Computed values

* substrate-free HfO2 film 6 cation layers thick, cut parallel to the (001) plane of the monoclinic P21/c crystal, NH3 coverage of 2 per 26 Å² on each side: r2SCAN+rVV10 (remark: not checked against measurements) cation interlayer distance d_1,2, counted from the surface and averaged over the two sides of the slab 2.604 angstrom, cation interlayer distance d_2,3, counted from the surface and averaged over the two sides of the slab 2.588 angstrom, cation interlayer distance d_3,4, counted from the surface and averaged over the two sides of the slab 2.592 angstrom
* the aqueous cleavage of the B-O bond of [BF(OH)2-OH]⁻ by HF, 3 further explicit waters, etchant at 1 mol/L, dissociative path: ωB97M-V/C-PCM//B3LYP-D4 (remark: this method missed its lab check; the change with temperature is unreliable) common logarithm of the transition-state theory (TST) rate per bond per second in 1 molar etchant at 80 °C 7.9
* CaMgSi2O6 with an amorphous structure, reaction Si-O + H2O → Si-OH + H-O of one molecule with one Si-O bond, one bond selected for low product energy, r = 1.91 Å, CN(attacked Si) = 5 O, CN(leaving O) = 2 Si + 1 Mg, angles to the bond at the leaving atom 93° and 138°: PBE0-D3(BJ) on r2SCAN+rVV10 geometries (remark: barely checked against measurements; a learned potential made the glass; other bonds change too; probably about 0.2 eV too low, to judge by coupled cluster on molecules; the search is unsure in glasses with a metal; the highest of 2 saddles; includes the molecule's move from another atom, where it may react more easily) E_a (from the molecule's lowest state next to the bond) 1.04 eV
* a free-standing (111) film of 5 cation layers cut from polar orthorhombic (Pca21) ZrO2, polar axis c, with 2 × (O replaced by NH) on each face per 46 Å² cell: r2SCAN+rVV10 (remark: not checked against measurements) parent-crystal ΔE vs. bulk monoclinic (P21/c) 34.8 meV per cation
* wurtzite-type GaN with Sc substituting 41.7% of the cations in c-axis-oriented columns, unstrained Ga28Sc20N48 supercell: r²SCAN (remark: not checked against measurements) square of the thickness-mode electromechanical coupling factor k_t 11.7 %
* O2 on the TiN(111) surface passivated by 1 ML of oxygen in the next nitrogen lattice sites, a third of it O-H groups and the rest bare O, associative (non-dissociative) adsorption at 1.08 nm⁻²: rev-vdW-DF2 (remark: an idealized termination; at best metastable, as a reacted form is lower in r2SCAN+rVV10; a bond of the surface opens) shortest bond from adsorbate O to surface Ti 1.82 angstrom
* bare silicon (001) surface with a 2×1 reconstruction, gain peak (mostly the symmetric Si-H stretch of SiH2 bonded to two Ge) in the infrared difference spectrum (after less before, reacting groups only, field normal to the surface, 20 cm-1 line width) of the step SiH2(g) → SiH2* (at neighbouring atoms of two dimers in one row (bare Ge and bare Ge)), simulation cell of 2.4 nm²: r2SCAN+rVV10 (remark: not checked against measurements; this method's intensities are noisy on Si and Ge, and weak ones by twofold or more; the product may have lower forms) IR intensity gain per cell, expressed as a single line of equal peak height 34 km/mol
* entrance-channel complex of the gas-phase TaI5 + SiCl3 → TaI4 + SiCl3I abstraction, doublet state: PW6B95-D3(BJ)//ωB97X-D3(BJ) (remark: not checked against measurements; strong spin-orbit coupling is left out) enthalpy relative to the separated reactants at 298 K -18.3 kJ/mol
* a single Ru adatom on W(110) with Ag in a quarter of its top layer: transition-state theory on RPBE with r2SCAN+rVV10's prefactor (remark: not checked against measurements; the added element's arrangement is assumed; the prefactor is assumed, and may be tenfold off) per-path rate constant for adatom exchange with a surface atom at 25 °C 3.3e-10 s⁻¹, per-path rate constant for adatom exchange with a surface atom at 100 °C 9.2e-06 s⁻¹, per-path rate constant for adatom exchange with a surface atom at 250 °C 1.1 s⁻¹, per-path rate constant for adatom exchange with a surface atom at 400 °C 680 s⁻¹
* two-atom system of uncharged Ne and Ag in free space, different orbitals for different spins, lowest state found: scalar-relativistic ωB97M-V (remark: unlike r2SCAN's) net unpaired electron count at an internuclear distance of 0.2 Å 1, net unpaired electron count at an internuclear distance of 0.3 Å 1, net unpaired electron count at an internuclear distance of 0.35 Å 1
* the (21-33) twin boundary in WC-type TaN: r²SCAN (remark: not checked against measurements; a lower structure may exist; the cut leaves faces that lie above the crystal's plain ones) separation work 3.98 J/m^2
* gas-phase reaction SiBr3N(CH3)2 → SiBr3NCH3 + CH3: ωB97M-V//PBE0-D3(BJ) in PySCF reaction enthalpy at 298 K 364.5 kJ/mol